Calculated properties

According to r2SCAN on HSE06 geometries, a Ga_Al center in alpha-aluminium oxide (charge +1, spin 1/2, about C1 symmetry, nucleus: Al with 6 O at 1.85 to 1.97 Å, 3.33 Å from the atom with the most spin) (remark: the sign means little, as η is near 1) has a quadrupole coupling eQVzz/h of ²⁷Al of 1.95 MHz.

According to DD-PBE0 on HSE06 geometries, a C_N center in wurtzite aluminum nitride (charge 0, spin 1/2, about Cs symmetry, nucleus: Al with 3 N at 1.87 to 1.89 Å and 1 C at 2.03 Å, 2.03 Å from the atom with the most spin) has a quadrupole coupling eQVzz/h of ²⁷Al of 8.92 MHz and a net spin on the atom (in its Voronoi cell) of 0.080 electrons.